Calculated properties

m-ZrO2, vacancy-Si pair (V_{O}–Si_{Zr}), +2 charge state, on two oxygen sites, the first with 4 zirconium neighbors at 2.15–2.27 Å, the second with 3 at 2.05–2.16 Å | r2SCAN (remark: such values missed their lab check, which had only other elements) | Zr 3d binding energy shift relative to defect-free bulk in the initial-state approximation (single atom 2.3 Å from the defect centre) 0.52 eV | Zr 3d binding energy shift relative to defect-free bulk in the initial-state approximation (single atom 2.9 Å from the defect centre) 0.19 eV | Zr 3d binding energy shift relative to defect-free bulk in the initial-state approximation (single atom 3.2 Å from the defect centre) 0.31 eV | Zr 3d binding energy shift relative to defect-free bulk in the initial-state approximation (single atom 3.4 Å from the defect centre) 0.60 eV | Zr 3d binding energy shift relative to defect-free bulk in the initial-state approximation (single atom 4.7 Å from the defect centre) 0.64 eV
bare (001) surface of C54-TiSi2, Cl atom (in Cl3Ti; bonded to Ti, and to Ti of the surface; one of 3 alike) of reacted TiCl4 (split into Cl3Ti (on Si and Ti) and Cl (on Ti)), adsorption density 0.64 nm⁻² | r2SCAN+rVV10 (remark: the thin slab distorts; the surface is metastable, as it has a lower form; other products may be lower) | bond distance R(Cl–Ti) 2.35 angstrom | r(Cl_ads–Ti_surf) 2.46 angstrom | vertical distance above the highest heavy atom of the adsorbate-free surface 2.5 angstrom
clean TiN(100) slab, surface Ti atom (bonded to 5 N, and to Cl of the adsorbate; 0.1 Å below the adsorbate-free surface's top heavy atom; one of 3 alike) beside intact adsorbed SiHCl3, adsorption density 0.86 nm⁻² | r2SCAN+rVV10 (remark: at best metastable, as a reacted form is lower) | shortest Ti–N bond length 2.01 angstrom | largest bonded Ti–N distance 2.26 angstrom | interatomic distance of the Ti-Cl bond (substrate to adsorbate) 2.67 angstrom
HCO adsorbed on CO-precovered Rh(111) with 6.0 CO per nm², 1.01 nm² of surface per periodic cell | r2SCAN+rVV10//rev-vdW-DF2 (remark: the same calculation in rev-vdW-DF2 missed its lab check on clean surfaces; the slab's lower magnetic state isn't used) | energy of formation from CH4(g), H2O(g) and H2(g) 1.27 eV
wurtzite GaN in P63mc, No. 186, vacancy-La pair (V_{Ga}–La_{Ga}), at the energy minimum of the migration path | HSE06 (remark: a rival form or path lies close; not checked against measurements) | minimum principal component of the elastic dipole tensor, charge state -3, Fermi level at the valence band maximum (positive for expansion) 5.5 eV | intermediate principal value of the elastic dipole tensor (positive = expansive) for charge state -3, Fermi level at the VBM 28.8 eV | largest eigenvalue of the defect force-dipole tensor at charge -3, with the Fermi level at the valence band edge (positive when the defect expands the lattice) 30.9 eV
wurtzite AlN co-doped with Ca (8.33% of cation sites) and Zr (8.33% of cation sites), (0001) film, ε_xx = ε_yy = -3%, single SQS cell (Al40Ca4Zr4N48), single ferroelectric domain | PBEsol (remark: not checked against measurements) | stiffness tensor element c11 338 GPa | stiffness tensor element c12 162 GPa | stiffness tensor element c13 122 GPa | stiffness tensor element c33 336 GPa | stiffness tensor element c44 74 GPa
gas-phase reaction InH2(OH) → InH2 + OH | a collision-limit estimate on r2SCAN-D4//PBE0-D3(BJ) (remark: not checked against measurements) | maximum possible log10 k∞ at 200 °C, k∞ in s⁻¹ -24.0 | maximum possible log10 k∞ at 300 °C, k∞ in s⁻¹ -16.9 | maximum possible log10 k∞ at 400 °C, k∞ in s⁻¹ -11.8
InGaZnO4 (amorphous, low density, 4.75 g/cm³), Ga atom (bonded to 4 O; 3.51 Å from the defect) at an O vacancy holding one H (charge -1; as H on metal; the missing O was bonded to 2 Ga and 1 Zn; nearest metals Zn at 1.7 Å, Ga at 1.7 Å, Ga at 2.9 Å, Ga at 3.5 Å and In at 3.8 Å) | r2SCAN (remark: not checked against measurements; a learned potential made the glass; metals trap two of the electrons, and in HSE06 such forms are almost never as stable as charge +1; without the cell's charged background, about 0.2 eV higher per unit of positive charge; with the core hole its sign may differ) | initial-state contribution to the Ga 1s binding energy shift from the average over Ga atoms in the defect-free film -0.07 eV | Ga 1s BE shift (initial state only, same atom, defective minus pristine) -0.07 eV